Simulation summary

LAK on r²SCAN geometries run on SnO2 (P42/mnm) at a substitutional S doping level of 5.7×10²⁰/cm³ (1.04% of O positions), periodic array of neutral dopants, at the undoped r2SCAN lattice, site symmetry m, no spin-orbit coupling (remark: not checked against measurements; another form is close in energy, and other methods may prefer it) finished: calculated mean energy of the S p in-gap level relative to the valence band maximum = 0.35 eV, calculated lower bound of the S p defect band in the gap, referenced to the VB edge = 0.34 eV, calculated upper edge of the S-p gap band vs. VBM = 0.37 eV, electron filling of the sulfur p level in the bandgap = 100 %, S-atom weight of the S p gap level = 46 %